Simulation summary

## an extra H atom in amorphous Ta36Si14N50, in one cell, at the highest saddle of the easiest endless path, with nearby atoms Si 1.55, Ta 1.79, N 2.06 Å away
r2SCAN results
remark: a learned potential made the glass
imaginary vibrational frequency of H in the fixed host (lowest of three modes): 591 cm⁻¹
vibrational frequency of H in the fixed host (middle of three modes): 1412 cm⁻¹
vibrational frequency of H in the fixed host (highest of three modes): 2055 cm⁻¹